Simulation summary

At the r2SCAN level, CaSr<sub>2</sub>Si<sub>2</sub>O<sub>7</sub> (101) [#113] shows a surface formation energy of 1.0 J/m2.

At the r2SCAN level, Sn<sub>2</sub>Al<sub>2</sub>Co<sub>2</sub>Mn<sub>2</sub>Sr [#99] shows a shear elastic modulus of 46 GPa and an elastic modulus of 113 GPa.

At the r2SCAN level, the (100) surface of La<sub>3</sub>Ni<sub>2</sub>O<sub>7</sub> (La327) [#63] shows a surface formation energy of 1.0 J/m2.

At the r²SCAN+U level, CuMnO<sub>2</sub> (copper manganese oxide) [#15] shows a heat of formation of -1.5 eV/atom.

At the HSE06 level, Al<sub>4</sub>TaNb<sub>3</sub>O<sub>16</sub> (aluminum tantalum niobium oxide) [#3] shows a theoretical direct gap E<sub>g</sub>^dir of 4.44 eV.

According to r2SCAN, ZrMoO5 [C2/c] has a density ρ of 3.84 g/cm3, a ΔE vs. competing phases of 88 meV atom⁻¹ and a cohesive energy E<sub>c</sub> of 6.35 eV/atom.

According to r2SCAN, Cu<sub>2</sub>SiO<sub>3</sub> [#5] has a theoretical direct gap E<sub>g</sub>^dir of 0.75 eV.

When MgSiO3 (enstatite, Pbca) is measured, the band gap is 8.8 eV (300 K, normal-incidence specular reflectance). According to RPBE, bridgmanite (magnesium metasilicate) [#62] (compare: structure) has a GGA-RPBE energy gap of 5.20 eV.

At the r²SCAN+rVV10 level, InAsO<sub>4</sub> (indium arsenate) [#13] (spin-restricted) shows a density ρ of 6.59 g/cm3 and a cohesive energy E<sub>c</sub> of 4.46 eV/atom.

According to HSE06 with spin-orbit coupling, SnPbPo<sub>2</sub> [#166] has a theoretical E<sub>g</sub> of 0.1 eV.

According to r2SCAN, Ca3LaZrNb3O12 [Pc] has a bulk modulus of 170 GPa.

At the r²SCAN+rVV10 level, In<sub>2</sub>SbTe<sub>2</sub> [#12] shows a heat of formation of -0.3 eV/atom.

At the r2SCAN level, LaV<sub>2</sub>Ag intermetallic [#51] shows a density ρ of 6.80 g/cm3, a ΔE vs. competing phases of 52 meV atom⁻¹, a cohesive energy E<sub>c</sub> of 4.12 eV/atom and a total density of states (TDOS) at E<sub>F</sub> of 1.01 per eV per atom.

At the r²SCAN+U level, Mo2O5 [Pc] shows a net spin moment of 0.0 μ_B/atom.

According to r²SCAN+U, CrVO<sub>3</sub> (chromium vanadium oxide) [#148] has a heat of formation of -2.4 eV/atom.

At the r²SCAN+DMFT at 600 K, paramagnetic level, Al3MoO6 [R3] (double counting: following, bands: r2scan, kelvin: 600) shows a maximum single-axis long-lived local moment of the paramagnetic phase from DMFT of 2.80 μ_B and a maximum DMFT instantaneous local moment √⟨m_z²⟩ of 2.97 μ_B.